First-principles data

With r2SCAN, we obtain for Sc<sub>4</sub>GeAs<sub>2</sub>P [P2/m] an occupation n_4s per As atom of 1.6, an E<sub>F</sub>-referenced center of mass of the occupied As 4s partial DOS of -10.42 eV, an occupation n_4p per As atom of 4.0, an E<sub>F</sub>-referenced center of mass of the occupied As 4p partial DOS of -2.31 eV, an occupation n_3p per P atom of 4.1 and an E<sub>F</sub>-referenced center of mass of the occupied P 3p partial DOS of -2.38 eV.
With r2SCAN, we obtain for Sc<sub>2</sub>Ga<sub>2</sub>Te [R-3m] an occupation n_3d per Sc atom of 1.8, an E<sub>F</sub>-referenced center of mass of the occupied Sc 3d partial DOS of -2.29 eV, an occupation n_4s per Ga atom of 1.0, an E<sub>F</sub>-referenced center of mass of the occupied Ga 4s partial DOS of -7.20 eV, an occupation n_4p per Ga atom of 2.5 and an E<sub>F</sub>-referenced center of mass of the occupied Ga 4p partial DOS of -3.24 eV.
With r2SCAN, we obtain for TaNbGaC [P63mc] an occupation n_5d per Ta atom of 3.9, an E<sub>F</sub>-referenced center of mass of the occupied Ta 5d partial DOS of -3.61 eV, an occupation n_4d per Nb atom of 4.1, an E<sub>F</sub>-referenced center of mass of the occupied Nb 4d partial DOS of -3.37 eV, an occupation n_4s per Ga atom of 1.1 and an E<sub>F</sub>-referenced center of mass of the occupied Ga 4s partial DOS of -6.71 eV.
With r2SCAN+U, we obtain for Ag<sub>2</sub>CuMnO<sub>4</sub> [P2/m] an occupation n_2p per O atom of 5.0 and an O 2p-band center vs. VBM (occupied states) of -4.45 eV.
With r2SCAN+rVV10, we obtain for Cs<sub>2</sub>TiSb<sub>2</sub> [Ibam] an occupation n_5p per Sb atom of 4.2 and a Sb 5p-band center vs. VBM (occupied states) of -1.71 eV.
Calculations on PtAuGa [Imm2] with r2SCAN yield an occupation n_4p per Ga atom of 2.2 and an E<sub>F</sub>-referenced center of mass of the occupied Ga 4p partial DOS of -4.17 eV.
With r2SCAN, we obtain for monoclinic K2ThF7 [C2/c] an occupation n_2p per F atom of 5.5 and a F 2p-band center vs. VBM (occupied states) of -1.35 eV.
With r2SCAN+rVV10, we obtain for C<sub>10</sub>H<sub>6</sub>N<sub>2</sub>O<sub>4</sub> [P-1] an occupation n_2p per C atom of 2.7, a C 2p-band center vs. VBM (occupied states) of -4.60 eV, an occupation n_1s per H atom of 0.7, a H 1s-band center vs. VBM (occupied states) of -5.50 eV, an occupation n_2p per O atom of 4.3 and an O 2p-band center vs. VBM (occupied states) of -3.49 eV.
With r2SCAN, we obtain for LaPd<sub>3</sub>P<sub>2</sub> [C2/m] an occupation n_3p per P atom of 3.6 and an E<sub>F</sub>-referenced center of mass of the occupied P 3p partial DOS of -4.11 eV.
Calculations on MnBe<sub>12</sub> [I4/mmm] with r2SCAN yield an occupation n_3d per Mn atom of 5.7 and an E<sub>F</sub>-referenced center of mass of the occupied Mn 3d partial DOS of -2.67 eV.
With r2SCAN+U, we obtain for NiRhCm<sub>2</sub>O<sub>6</sub> [P2<sub>1</sub>/c] a number of electrons in occupied 5f states per curium atom of 7.1, an occupied Cm 5f band center relative to the Fermi level of -1.49 eV, an occupation n_2p per O atom of 4.9 and an E<sub>F</sub>-referenced center of mass of the occupied O 2p partial DOS of -3.52 eV.
Calculations on Y<sub>3</sub>Ru<sub>2</sub>Ge<sub>4</sub> [C2/m] with r2SCAN yield an occupation n_4p per Ge atom of 2.8 and an E<sub>F</sub>-referenced center of mass of the occupied Ge 4p partial DOS of -3.11 eV.
Calculations on BaPtIn<sub>2</sub>Ge [I4mm] with r2SCAN yield an occupation n_5p per In atom of 2.1, an E<sub>F</sub>-referenced center of mass of the occupied In 5p partial DOS of -3.31 eV, an occupation n_4s per Ge atom of 1.5, an E<sub>F</sub>-referenced center of mass of the occupied Ge 4s partial DOS of -8.25 eV, an occupation n_4p per Ge atom of 3.1 and an E<sub>F</sub>-referenced center of mass of the occupied Ge 4p partial DOS of -2.60 eV.
Calculations on La<sub>3</sub>Sb<sub>2</sub>Se [Fddd] with r2SCAN+rVV10 yield an occupation n_5d per La atom of 2.0, an occupation n_4f per La atom of 0.2, an E<sub>F</sub>-referenced center of mass of the occupied La 4f partial DOS of -2.02 eV, an occupation n_5s per Sb atom of 1.5, an E<sub>F</sub>-referenced center of mass of the occupied Sb 5s partial DOS of -9.15 eV and an occupation n_5p per Sb atom of 3.7.
Calculations on Mn2Te3Se [Pm] with r2SCAN+rVV10 yield an occupation n_3d per Mn atom of 5.5, an E<sub>F</sub>-referenced center of mass of the occupied Mn 3d partial DOS of -3.42 eV, an occupation n_5s per Te atom of 1.9, an E<sub>F</sub>-referenced center of mass of the occupied Te 5s partial DOS of -11.35 eV, an occupation n_5p per Te atom of 4.4 and an E<sub>F</sub>-referenced center of mass of the occupied Te 5p partial DOS of -2.95 eV.
With r2SCAN+U, we obtain for Li<sub>4</sub>TiF<sub>7</sub> [Imm2] an occupation n_3d per Ti atom of 1.9, a Ti 3d-band center vs. VBM (occupied states) of -3.57 eV, an occupation n_2p per F atom of 5.7 and a F 2p-band center vs. VBM (occupied states) of -5.58 eV.